With GGA-PBE, we obtain for orthorhombic TiNiSi a distance from Ti to its farthest first-shell neighbor of 2.901 Å. Calculations on Ti2CSi (Pmm2, no. 25) (biaxially strained by +1.6% in the (001) plane) with GGA-PBEsol yield a distance from Ti to its farthest first-shell neighbor of 2.222 Å and an εzz (z normal to the (001) plane) of -1.068 %. With GGA-PBE, we obtain for hafnium titanium oxide (HfTiO4) (P2/c, no. 13) (ε_[001] = -0.5%, uniaxial) a distance from Ti to its farthest first-shell neighbor of 2.099 Å and a mean strain normal to the load axis of 0.139 %. With GGA-PBEsol, we obtain for TiTaCo2Al8 (Imm2) (+3% biaxial strain in the (001) plane) a distance from Ti to its farthest first-shell neighbor of 3.047 Å and an εzz (z normal to the (001) plane) of -2.408 %. With GGA-PBEsol, we obtain for SrCaTiMnO6 (Pmmm) (+1.5% biaxial strain in the (001) plane) a distance from Ti to its farthest first-shell neighbor of 1.941 Å and an εzz (z normal to the (001) plane) of -0.964 %. Calculations on HfNb2TiO8 (Pm) (+1.2% uniaxial strain along [100]) with r²SCAN yield a distance from Ti to its farthest first-shell neighbor of 2.033 Å and a mean strain normal to the load axis of -0.482 %. Calculations on hafnium titanium oxide (HfTi3O8) (Cmmm, no. 65) (biaxially strained by +3% in the (100) plane) with r²SCAN yield a distance from Ti to its farthest first-shell neighbor of 2.093 Å and an εzz (z normal to the (100) plane) of -1.222 %. Calculations on ZrTiCl8 (P2) (+0.5% biaxial strain in the (001) plane) with r2SCAN+D3(BJ) yield a distance from Ti to its farthest first-shell neighbor of 2.571 Å and an εzz (z normal to the (001) plane) of -0.183 %. Calculations on barium strontium titanium oxide (Ba2SrTi3O9) (Cmmm, no. 65) (under 12 GPa) with r²SCAN yield a distance from Ti to its farthest first-shell neighbor of 1.966 Å and a change in cell volume of -5.621 %. With GGA-PBE, we obtain for tungsten titanium oxide (WTiO4) (Cmmm, no. 65) (ε_[100] = -3%, uniaxial) a distance from Ti to its farthest first-shell neighbor of 2.024 Å and a mean strain normal to the load axis of 0.650 %. Calculations on hafnium tungsten titanium oxide (HfWTi2O8) (C222, no. 21) (biaxially strained by +2% in the (001) plane) with GGA-PBEsol yield a distance from Ti to its farthest first-shell neighbor of 2.040 Å and an εzz (z normal to the (001) plane) of -2.491 %. Calculations on karrooite (MgTi2O5) (Cmcm) with GGA-PBE yield a distance from Ti to its farthest first-shell neighbor of 2.212 Å. With GGA-PBE, we obtain for lead titanium oxide (PbTiO3) (Amm2, no. 38) (biaxially strained by +2% in the (001) plane) a distance from Ti to its farthest first-shell neighbor of 2.019 Å and an εzz (z normal to the (001) plane) of -1.226 %. With r²SCAN, we obtain for ZrTi3Ge4Si4 (C2, no. 5) (ε_[001] = -1%, uniaxial) a distance from Ti to its farthest first-shell neighbor of 3.322 Å and a mean strain normal to the load axis of 0.255 %. Calculations on BaCa2Ti3O9 (Cmmm) with GGA-PBEsol yield a distance from Ti to its farthest first-shell neighbor of 1.963 Å. Calculations on strontium lead titanium oxide (SrPbTi2O6) (Pmm2, no. 25) (under 12 GPa) with GGA-PBE yield a distance from Ti to its farthest first-shell neighbor of 1.955 Å and a change in cell volume of -15.95 %. With GGA-PBE, we obtain for barium tin titanium oxide (Ba2SnTiO6) (P4/mmm, no. 123) (biaxially strained by +4.5% in the (001) plane, cell otherwise fixed) (remark: doubtful) a distance from Ti to its farthest first-shell neighbor of 2.082 Å. Calculations on Ti4CN3 (Pmmm, no. 47) (biaxially strained by +4.5% in the (001) plane) with GGA-PBEsol yield a distance from Ti to its farthest first-shell neighbor of 2.204 Å and an εzz (z normal to the (001) plane) of -2.397 %. With GGA-PBE, we obtain for zirconium titanium nitride (ZrTi2N3) (Immm, no. 71) a distance from Ti to its farthest first-shell neighbor of 2.208 Å. Calculations on TiF2Cl2 (Cmmm, no. 65) (biaxially strained by -0.5% in the (010) plane) with r2SCAN+D3(BJ) yield a distance from Ti to its farthest first-shell neighbor of 1.933 Å and an εzz (z normal to the (010) plane) of 0.108 %.